DFT results

Crystal; Symmetry; Method; Remark; Formation energy referenced to the Cm phases of Zr2Nb3C2N3 and Zr2Nb3Si2N3 [meV atom⁻¹]
Nb3Zr2SiCN3; Cm, monoclinic; DFT-r2SCAN; doubtful: it includes the strain energy of another functional's geometry; 155.6